Within rSCAN, Ga3InAs2Sb2 (space group Pmm2, orthorhombic) (remark: doubtful: it includes the strain energy of another functional's geometry) is found to have a formation energy of -0.30 eV per atom.

Within DFT-r2SCAN, Ti4Ru4C3N (space group I4mm, tetragonal) is found to have a formation energy of -0.76 eV per atom.

Hf2VPt (space group Fm-3m, cubic) was studied in DFT-r2SCAN, where its formation energy equals -0.52 eV per atom.

Within DFT-PBEsol, Au4In2Sn3BiSb2 (space group I-42m, tetragonal) is found to have a formation energy of -0.11 eV per atom.

Ca2Zr3O8 (space group C2/m) was studied in DFT-HSE06, where its formation energy equals -3.43 eV per atom.

Within DFT-PBEsol, Sn2GeSi (space group Fmm2, orthorhombic) is found to have a formation energy of 0.19 eV per atom.

YAu4Sn (space group P6/mmm) was studied in DFT (LDA) (remark: doubtful: it includes the strain energy of another functional's geometry), where its formation energy equals -0.46 eV per atom.

NbW3Mo2C3 (space group P3m1) was studied in r2SCAN-L (remark: doubtful: it includes the strain energy of another functional's geometry), where its formation energy equals -0.12 eV per atom.

Within DFT-PBEsol, Tl2CdSnTe3Se (space group Cm, monoclinic) is found to have a formation energy of -0.24 eV per atom.

Within DFT-r2SCAN, CdIn2Se2Te2 (space group C2) is found to have a formation energy of -0.61 eV per atom.

CuCNS (space group P63mc) was studied in PBEsol+D3, where its formation energy equals 0.21 eV per atom.

Within RPA@r2SCAN, Rb2TeO4 (space group I4/mmm, tetragonal) is found to have a formation energy of -1.55 eV per atom.

Within PET-OMAD-S (machine-learned potential), Ca2AgAu (space group Amm2, orthorhombic) is found to have a formation energy of -0.54 eV per atom.

MgP2 (space group Pna21, orthorhombic) was studied in PET-OMAD-S (machine-learned potential), where its formation energy equals -0.35 eV per atom.

Within BEEF-vdW, MgRu2ZnGa2 (space group P-3m1, trigonal) is found to have a formation energy of -0.18 eV per atom.

NaLiSe (space group P4/nmm) was studied in rMS-RPBEl, where its formation energy equals -1.18 eV per atom.